First-principles data

a-InGaZnO4 obtained at a quenching rate of 270 K ps⁻¹, Ga atom (bonded to 4 O; 3.15 Å from the defect) at an O vacancy holding one H (charge +1; as H on metal; the missing O was bonded to 1 In, 1 Ga and 1 Zn; nearest metals Ga at 1.8 Å, Zn at 1.9 Å, In at 2.2 Å, Zn at 3.2 Å and Ga at 3.2 Å) by r2SCAN (remark: such values missed their lab check; a learned potential made the glass; the sign means little, as η is near 1) -> quadrupole coupling C_Q of ⁷¹Ga -18.0 MHz, field-gradient asymmetry η 0.95